First-principles data

We ran r2SCAN on r2SCAN+rVV10 geometries on a surface Hf atom (bonded to 4 O and 2 F, and to F of the adsorbate; 1.0 Å below the adsorbate-free surface's top heavy atom) beside intact adsorbed SiF4 on fluorinated monoclinic HfO2(001), with 7.6 bridging F per nm² (coverage 0.95 per nm²) (remark: one of several forms of this termination; the surface is metastable, as it has a lower form; at best metastable, as a reacted form is lower) and found that its Bader charge on Hf in the ground state is 2.72 e and its Bader atomic charge q(Hf) in the core-hole final state, hole charge counted is 2.88 e. We ran DFT-r2SCAN on an O atom (bonded to 4 In at 2.13 to 2.35 Å) in amorphous indium gallium zinc oxide with an atomic ratio of In:Ga:Zn = 3:2:1 (defect-free, quenched sample 4) (remark: such values missed their lab check; a learned potential made the glass) and found that its C_Q (e²qQ/h) of ¹⁷O is -1.68 MHz and its quadrupole asymmetry parameter η is 0.60. We ran ωB97M-V/C-PCM//B3LYP-D4 on the aqueous oxidation of the Si-B bond of SiH2(OH)-BH3⁻ (a cluster model of boron-doped silicon) by H2O2 (3 further explicit waters, etchant at 1 mol/L, an alternative to the lowest path found, multistep oxidation) (remark: this method missed its lab check) and found that its activation free energy at 25 °C (largest rise from the reactants or any earlier minimum) is 146.1 kJ/mol. When an O atom (bonded to 2 Si at 1.61 Å with an angle of 137°; 5.3 Å from the defect's centre; 6.5 Å into the amorphous SiO2 from the interface) at an O vacancy (charge 0; 1.8 Å into the amorphous SiO2 from the interface) in a stack of a-SiO2/1L-MoS2 heterostructure is calculated with r2SCAN ΔSCF on HSE06+D3(BJ) geometries (remark: atoms' shifts narrowly missed their lab check; one small model of the interface), the ΔE_B(O 1s) referenced to the average line position inside the a-SiO2 layer without the defect is 0.06 eV. When an In atom (bonded to 4 O and 1 H; to 5 O without the defect; 2.20 Å from the defect) at an O vacancy holding one H (charge -1; as H on metal; the missing O was bonded to 2 In and 2 Zn; nearest metals Zn at 1.7 Å, In at 2.2 Å, Zn at 2.3 Å, In at 2.6 Å and Zn at 3.7 Å) in amorphous indium gallium zinc oxide with an atomic ratio of In:Ga:Zn = 3:1:1 is calculated with DFT-r2SCAN (remark: not checked against measurements; a learned potential made the glass; it may ionize in a larger cell; metals trap two of the electrons, and in HSE06 such forms are almost never as stable as charge +1; without the cell's charged background, about 0.2 eV higher per unit of positive charge; with the core hole its sign may differ), the In 1s binding energy shift without final-state effects, relative to the In average in the defect-free film is 0.19 eV and the In 1s binding energy shift in the initial-state approximation, relative to the same atom without the defect is 0.03 eV. We ran rev-vdW-DF2 with HSE06 band edges on a Sn_As center in luzonite AlGa3As4 (space group #215) (an ordered alloy, with the pure elements as reservoirs) (remark: not checked against measurements) and found that its formation energy with the Fermi level at midgap is 1.73 eV and its defect charge state q (E_F at midgap) is -1 e. When the etch step CH3F(g) → CH3 (on 1 O) + F (on 1 Ti), with the surface's Ti-O parted (CH3F breaking its C-F bond) on bare anatase TiO2(001) (1.28 nm² cell) is calculated with r2SCAN+rVV10 (remark: not checked against measurements; a higher saddle may lie on the way; the saddle covers only a later part of the step; the surface is metastable, as it has a lower form), the intrinsic barrier from the adsorbed state is 1.24 eV and the transition state energy with respect to the separated reactants is 0.53 eV. We ran optB88-vdW//rev-vdW-DF2 on the reaction SiH2Cl2* → SiH2Cl* + Cl* on Si-terminated NbSi2(10-12) precovered with 16.9 Nb per nm² (1.53 nm² cell) (remark: the same calculation in rev-vdW-DF2 missed its lab check on clean surfaces' barriers; the layer has a lower arrangement that the search missed; the surface itself rearranges; the layer is metastable; the clean surface's value is doubtful; further bonds break past the saddle) and found that its transition-state energy relative to that on the clean surface, both referenced to the gas phase is -2.55 eV. We ran r2SCAN with HSE06 band edges on Sn on Ge's site in alpha-quartz GeO2 (space group P3121) (in the growth that favours it most, with chemical potentials relative to the elements of -0.33 eV for Sn and 0 eV for Ge) (remark: not checked against measurements) and found that its defect formation energy ΔH_D,q (q = +2, E_F = E_V) is 0.41 eV. We ran DFT-r2SCAN on O trapped at a vacancy of N in ZrN (space group Fm-3m) (O next to 6 Zr) and found that its nearest O–Zr separation is 2.37 Å and its off-centre distance of oxygen from the closest ideal nitrogen site (vacated) is 0.00 Å. When V_O near the a-ZrO2/a-Al2O3 interface (5.4 Å into the amorphous ZrO2 from interface 1, total charge 0, reaction: the O vacancy + H2 → 2 H on its cations) is calculated with DFT-r2SCAN (remark: one path at one site in one model; the start was held apart, and is no minimum; the H2 is bound to the site; a doubtful saddle; no saddle lies above both ends; the climb out of an intermediate well exceeds this barrier; more than one step, with one saddle converged; not checked against measurements), the forward activation energy is 0.00 eV. When aqueous [Cu(C3H4N2)3]⁺ (trigonal planar, singlet, ligand bound by 3 ring N, protonated at ring N ×3; ligand, in any protonation state: imidazole) is calculated with B3LYP-D4/C-PCM with no outer waters, the length of the bond between Cu and the ring N of the ligand is 2.001 Å. We ran r2SCAN+rVV10 on the etch step (*Ge)2(*SiH)Ge• + HCl(g) → (*Ge)2(*SiH)GeCl + H(g) (the dangling bond taking Cl from HCl) on Si0.5Ge0.5(100)-(2×1), with one H on each dimer atom (1.22 nm² cell) (remark: one random arrangement of the alloy) and found that its change in the slab's outward dipole per simulation cell on going from the unreacted surface to the saddle point is -0.25 e Å, its q_Hirshfeld(reacting Ge, TS) is 0.09 e, its q_Hirshfeld(reacting Cl, TS) is -0.14 e, its q_Hirshfeld(reacting H, TS) is -0.02 e and its Δμ per cell along the outward normal (final minus initial surface, any gaseous product removed) is -0.21 e Å. We ran r2SCAN+rVV10//rev-vdW-DF2 on Cu4(C3H9O3P)4(O2CCF3)4(s) (C3H9O3P = COP(OC)OC in SMILES notation) (molecular crystal, space group P-1, 2 formula units per primitive cell, an ordered model of a disordered crystal) (remark: the same calculation in rev-vdW-DF2 missed its lab check on differences between like compounds; melting and decomposition are ignored) and found that its base-10 logarithm of the vapor pressure in Pa at 225 °C is 0.8. When an N atom (in C4H12NSi; bonded to 2 C and Si, and to Ta of the surface) of reacted SiMe2(NMe2)2 (split into C4H12NSi (on Ta), C2H5N (on Ta) and H (on Ta)) on bare Ta(110) (coverage 0.81 per nm²) is calculated with r2SCAN on r2SCAN+rVV10 geometries (remark: other products may be lower), the Bader charge on N in the ground state is -1.50 e, the Bader atomic charge q(N) in the core-hole final state, hole charge counted is -1.32 e and the core-hole-induced increase in the adsorbate's Bader electron count (overestimates CT) is 0.61. When an O vacancy defect near the interface of an amorphous Al2O3 film with a β-Ga2O3(-201) substrate (1.1 Å into the amorphous Al2O3 from interface 1, at a site bonded to 3 Al) is calculated with DFT-HSE06 (remark: one site in one model; a metastable level; not converged with the cell's size; a lower structure may be missing; this method missed its lab check; includes rebonding), the vertical level above valence band of β-Ga2O3 (charge +1 to +2) is 1.59 eV, the relaxation energy after the vertical transition from charge +1 to +2 is 2.22 eV and the configuration-coordinate difference ΔQ between the +2 and +1 charge states is 6.4 amu^½ Å. We ran PBEsol ΔSCF on r2SCAN+rVV10 geometries on a surface Ti atom (bonded to 5 N, and to P of the adsorbate; 0.1 Å below the adsorbate-free surface's top heavy atom) beside reacted PCl3 (split into Cl2P (on Ti) and Cl (on Ti)) on bare TiN(100) (coverage 0.86 per nm²) (remark: its lab check passed, but had no case like this; other products may be lower) and found that its titanium 2p3/2 core-electron binding energy shift (ΔCEBE) from the same level in the substrate is -0.03 eV. When Al(CH3)2Cl2(ads) → Al(CH3)Cl2(ads) + CH3(ads) on Ni2Al3(10-11) with Al termination is calculated with RPBE//rev-vdW-DF2 (remark: this method puts whole depositions too far uphill), the reaction energy with each species adsorbed separately is -0.71 eV. We ran HSE06 on r2SCAN geometries on a Ga atom (bonded to 4 O at 1.83 to 1.85 Å) in amorphous indium gallium zinc oxide with an atomic ratio of In:Ga:Zn = 2:3:1 (defect-free, quenched sample 6) (remark: such values missed their lab check; a learned potential made the glass) and found that its ⁷¹Ga NMR quadrupolar coupling parameter C_Q is -8.9 MHz. We ran DFT-r2SCAN on a Ga atom (bonded to 4 O; 3.19 Å from the defect) at interstitial H (charge -1; as H on metal; nearest metals Ga at 1.6 Å, Zn at 1.7 Å, Zn at 2.7 Å, Ga at 2.7 Å and Ga at 3.2 Å) in amorphous gallium-zinc oxide (1:1 Ga:Zn) (remark: not checked against measurements; a learned potential made the glass; usually not the lowest form at this charge; includes a lasting rearrangement of the glass; without the cell's charged background, about 0.2 eV higher per unit of positive charge; with the core hole its sign may differ) and found that its Ga 1s binding energy shift without final-state effects, relative to the Ga average in the defect-free film is 0.25 eV and its Ga 1s binding energy shift in the initial-state approximation, relative to the same atom without the defect is 0.07 eV. We ran ωB97M-V/SMD//B3LYP-D4 on the first transition state in the aqueous cleavage of the Si-C bond of Si(OH)2F-CH3 (a cluster model of a low-k organosilicate) by HF with H3O⁺ (3 further explicit waters, etchant at 1 mol/L, its parts already together, associative path; at this point: Si-F forms and H transfer) and found that its Si–C(leaving group) Wiberg bond index is 0.80, its partial charge on the central Si from IAO population analysis is 1.88 e, its IAO partial charge of the leaving carbon atom is -0.94 e and its forming-bond Si–F Wiberg index is 0.19. We ran DFT-r2SCAN on Zr diffusion by exchange with a vacancy in TiRu (space group #221) (starting from Zr on Ru's site and a vacancy of Ru, whose lowest pair has Zr moved to Ti's site) (remark: this method missed its lab check; a structure wasn't relaxed in its final electronic state; may not be converged with the cell's size; an upper bound) and found that its E_a for diffusion at constant c_v is 3.81 eV. We ran LAK on r2SCAN geometries on an In atom (bonded to 5 O and 1 H; to 5 O without the defect; 1.99 Å from the defect) at an O vacancy holding one H (charge -1; as H on metal; the missing O was bonded to 3 In and 1 Zn; nearest metals In at 2.1 Å, In at 2.1 Å, Zn at 2.2 Å, In at 2.6 Å and Zn at 3.7 Å) in amorphous indium gallium zinc oxide with an atomic ratio of In:Ga:Zn = 10:1:1 (remark: such values missed their lab check, which had only other elements; a learned potential made the glass; it may ionize in a larger cell; metals trap two of the electrons, and in HSE06 such forms are almost never as stable as charge +1) and found that its ¹¹⁵In C_Q is -301 MHz. We ran r2SCAN+rVV10 on the band of the scissor of NH2 bonded to Si (one mode per cell) at the reacting site before the step N-H* + N-HfCl3* → (N)2HfCl2* + HCl (earlier: HfCl4 binds at N-H and loses Cl as HCl) on β-Si3N4(0001) with NH2 and NH coverages of 6.0 and 6.0 nm⁻² (1.5 nm² cell) (remark: such values missed their lab check in r2SCAN+rVV10) and found that its harmonic frequency is 1555 cm⁻¹ and its harmonic frequency with H replaced by D is 1171 cm⁻¹.